{"compound": "amorphous form of InGaZnO₄", "system": "H atom (of a hydroxyl; nearest O at 0.995 and 1.66 Å; its O has Ga at 1.84 Å (which has 5 O), Zn at 2.00 Å (5 O)) at interstitial H (charge -1; as a hydroxyl; nearest metals Zn at 2.3 Å, Ga at 2.5 Å, Zn at 2.8 Å, Ga at 2.9 Å and Ga at 3.2 Å)", "method": "HSE06 on r²SCAN geometries", "remark": "such values missed their lab check, which had only other elements; a learned potential made the glass; it may ionize in a larger cell; metals trap two of the electrons, and in HSE06 such forms are almost never as stable as charge +1; includes a lasting rearrangement of the glass", "C_Q(²H) [MHz]": 0.208, "quadrupole asymmetry parameter η": 0.09}